Al3Ga2Sb5(010) surface (space group Cm), 8.8 Å film by PBE -> VBM depth below vacuum 4.73 eV
AsCaFe2P(100) surface (space group I4mm), 5.9 Å film by PBE (remark: doubtful) -> near-Fermi-level density of states (DOS, window half-width ≈ 0.2 eV) 0.976 states/eV per atom
ZrMoW2Te8 (space group Pm) by r²SCAN+SOC -> near-Fermi-level density of states (DOS, window half-width ≈ 0.4 eV) 0.442 states/eV per atom
Co2GeSi(001) surface (space group P21), 4.5 Å film by PBE (remark: doubtful: it includes the strain energy of another functional's geometry) -> surface energy per unit area 1.82 J m-2
Ge2Si3(001) surface (space group C2/m), 5.4 Å film, hydrogen-capped by PBEsol -> E_vac − E_CBM 3.12 eV
BAl3Sb2As2 (space group Amm2) by r2SCAN -> unit cell dimension a 4.030 Å, lattice parameter b 8.067 Å, lattice parameter c 11.53 Å, theoretical density 4.298 g/cm³, nearest-neighbor distance averaged over all atoms 2.379 Å, Al–neighbour distance averaged over the 4 closest atoms 2.543 Å
SnPbPCl (space group P2/m) by PBE -> frequency of the highest optical mode at Γ in the computed cell 248.9 cm-1
MoN2Ti (space group P3m1), v_Mo× (site 1 of 2), 32-atom cell by PBE (remark: doubtful) -> cell spin magnetic moment 0.003 Bohr magnetons, maximum local spin moment 0.001 Bohr magnetons
FeMnNi2(110) surface (space group P4mm), 3.5 Å film by PBE -> magnetization M 2.07 Bohr magnetons per atom
AlILiP(11-20) surface (space group R3m), 4.2 Å film by PBE (remark: doubtful: the cells may differ in a second way, such as a distortion that only some of them made, so their differences needn't come from the stated change) -> E_vac − E_CBM 2.75 eV
AlCdInO4(11-20) surface (space group R3m), 8.3 Å film by PBE+D3 (remark: doubtful: it includes the strain energy of another functional's geometry) -> surface energy per unit area 1.03 J m-2
FeAs2 (space group Pnnm) by r2SCAN -> calculated lowest direct bandgap 0.687 eV
calcium magnesium silicide(11-20) surface (space group P-6m2), 4.6 Å film by vdW-DF-C09 -> work function φ 2.54 eV
ZrGeO4 (space group I41/a), (001) surface, 5.3 Å film by SevenNet-l3i5 (machine-learned potential) -> surface energy per unit area 0.86 J m-2
α-CTa2 (space group P-3m1) by r2SCAN (remark: doubtful: it includes the strain energy of another functional's geometry) -> ΔH_f -0.72 eV/atom; vs experimental value: formation enthalpy -210 kJ/mol (298.15 K)
Th3Tl5 (space group Cmcm), Au substituting for Tl (site 2 of 3), 1 in 20 by MACE-MPA-0 (machine-learned potential) -> substitution energy -0.76 eV